First-principles data

| compound | space group | system | method | remark | result | measured |
|---|---|---|---|---|---|---|
| V3MoC4 | P4/mmm, no. 123 | - | HSEsol | - | elastic constant C44 219.4 GPa; Poisson's ratio (Hill average) 0.216; longitudinal speed of sound in a polycrystal 10.17 km/s; transverse speed of sound in a polycrystal 6.116 km/s; elastic Debye temperature 970.5 K | - |
| Ni2Al | I4/mmm, no. 139 | - | SOGGA11 | - | density of states within about 0.2 eV of the Fermi level 0.728 states/eV per atom; mean Fermi velocity 3.596 10⁵ m/s | - |
| ordered MgSe0.125Te0.875 | Fmm2, no. 42 | (100) in-plane biaxial strain of +1.5% | PET-OMat-S (machine-learned potential) | - | volume 34.0 Å³ per atom | - |
| FeCo3Ge | Cmcm, no. 63 | - | SevenNet-l3i5 (machine-learned potential) | - | lowest optical phonon at the zone centre (negative if imaginary) 61.62 cm⁻¹ | - |
| WSnSe4 | Cm, no. 8 | - | optB88-vdW | - | density of states within about 0.2 eV of the Fermi level 0.398 states/eV per atom | - |
| Ti6Bi2P | P-62m, no. 189 | - | MACE-MPA-0 (machine-learned potential) | - | bulk modulus 113 GPa | - |
| CrAl2 | Pnma, no. 62 | in the ferromagnetic phase | LAK | doubtful: it includes the strain energy of another functional's geometry | energy of formation -0.07 eV per atom | - |
| MnPd6Au2 | C2/m | - | MACE-MPA-0 (machine-learned potential) | - | bulk modulus 141 GPa | - |
| Pb5HgSeTe5 | P3m1, no. 156 | - | TPSSh | - | calculated smallest direct gap 1.283 eV | - |
| Rb3VTe4 | I-43m, no. 217 | - | DFT-PBEsol | doubtful | mean electronic relative permittivity 6.593; long-wavelength refractive index (mean over directions) 2.568 | - |
| Mg4AlGaO7 | P63/mmc, no. 194 | - | DFT-r2SCAN | - | energy of formation -2.78 eV per atom | - |
| GaSnBi | I4mm, no. 107 | - | rev-vdW-DF2 | - | density of states within about 0.2 eV of the Fermi level 0.515 states/eV per atom; mean Fermi velocity 10.64 10⁵ m/s | - |
| Au2CdSiS3Te | Cm, no. 8 | - | PET-MAD-S 1.6 (machine-learned potential) | - | shear modulus (Hill average) 13.40 GPa; Young's modulus (Hill average) 35.80 GPa; Poisson's ratio (Hill average) 0.336; longitudinal speed of sound in a polycrystal 2.868 km/s; transverse speed of sound in a polycrystal 1.425 km/s; elastic Debye temperature 165.4 K | - |
| CaI2 | Pnma | - | CHGNet 0.3.0 (machine-learned potential) | - | volume 46.0 Å³ per atom | - |
| PtCo3Ge2 | P-6m2, no. 187 | - | PBEsol+SOC | - | calculated band gap 0.00 eV | - |
| HT-TiPtGe | Pnma | -2.25% biaxial strain in the (001) plane, other dimensions held | DFT-PBEsol | - | energy relative to the unstrained cell 22.50 meV/atom; mean in-plane stress, positive in tension -10.50 GPa | - |
| TaTi2 | Fd-3m | - | PET-OMat-S (machine-learned potential) | - | shear modulus (Hill average) 12.77 GPa; Young's modulus (Hill average) 36.98 GPa; elastic constant C11 148.8 GPa; elastic constant C12 101.8 GPa; elastic constant C44 8.29 GPa; Poisson's ratio (Hill average) 0.448 | - |
| Y2CoNi4Ge3 | P-4m2 | - | DFT-PBEsol | - | energy of formation -0.62 eV per atom | - |
| TaCo3Al2 | P4/mmm | - | DFT (LDA) | - | density of states within about 0.2 eV of the Fermi level 0.496 states/eV per atom | - |
| Sn2Pt3SSe9 | Cm, no. 8 | - | rMS-RPBEl | doubtful: it includes the strain energy of another functional's geometry | energy of formation -0.31 eV per atom | - |
| MnAl | Pm-3m, no. 221 | +1.5% uniaxial deformation along [111] | DFT-PBEsol | - | lattice constant a 2.923 Å; density 5.449 g/cm³; mean distance to the nearest neighbour 2.521 Å; shortest distance from Al to its first shell of neighbours 2.521 Å; longest distance from Al to its first shell of neighbours 2.562 Å; mean transverse strain -0.331 % | unstrained MnAl (CsCl type, Pm-3m): a = 2.98 Å; unstrained MnAl (τ (L1_0), P4/mmm): density = 5.2 g/cm³ |
| Sc3Ni4Zn2 | C2/m, no. 12 | - | DFT (LDA) | doubtful: it includes the strain energy of another functional's geometry | energy of formation -0.43 eV per atom | - |
| B4NPAs2 | P-4m2, no. 115 | - | DFT-r2SCAN | - | mean electron mass 0.32 electron masses | - |
| Al4InP2Sb3 | Imm2 | - | revPBE0 | - | calculated band gap 2.15 eV | - |